Computed values

Si(110):H (1 H per top Si), etch step (*Si)(*SiH)2Si• + COF2(g) → (*Si)(*SiH)2SiF + COF(g) (the dangling bond taking F from COF2), 1.25 nm² surface cell | RPBE//r²SCAN+rVV10 (remark: r2SCAN+rVV10 missed its lab check on barriers; semilocal DFT tends to lower or remove radicals' barriers) | intrinsic activation barrier (referenced to the adsorbed reactants): 1.05 eV | ΔE_TS vs. isolated reactants: 1.13 eV | backward barrier from the surface-bound products: 1.50 eV | overall activation barrier including desorption (largest uphill energy difference from any state to a later one): 1.13 eV
α-cristobalite SiO2(101) surface with a single-silanol density of 4.9 nm⁻², reaction O-V(NMe2)3* + H2O → O-V(NMe2)2(OH)* + HNMe2 (co-reactant's ligand exchange; following O-H* + V(NMe2)4 → O-V(NMe2)3* + HNMe2; the grafted V is bonded to one O of the surface), 1.63 nm² surface cell | ωB97M-V//r²SCAN+rVV10 (remark: r2SCAN+rVV10 missed its lab check on barriers; the reference surface isn't in its lowest form; the reference surface relaxed to a lower form) | transition-state energy relative to the adsorbed state: 0.34 eV | energy of the transition state above the separated reactants: -0.18 eV | backward barrier from the adsorbed products: 0.63 eV | overall barrier height, largest energy difference between any state and a later, higher one, counting desorption: 0.64 eV